crystal & system & theory & remark & energy with respect to surface-adsorbed N [eV] \\
\hline
N at a subsurface interstitial site of Al-terminated θ-CuAl2(001) & least strongly bound atom of the N adlayer (5.5 nm⁻², 4 per cell), lowest-energy site at a depth of 2.15 to 4.3 Å, other adatoms remaining on the surface & BEEF-vdW on rescaled rev-vdW-DF2 geometries & the same calculation in rev-vdW-DF2 missed its lab check on pure metals & 0.72 \\
interstitial N in the Mo(110) subsurface & 3 N* per cell, areal density 5.3 nm⁻², weakest-binding one moved to its minimum-energy site in the first 2.15 Å under the surface, other N* staying adsorbed & BEEF-vdW on rescaled rev-vdW-DF2 geometries & the same calculation in rev-vdW-DF2 missed its lab check on pure metals & 1.50 \\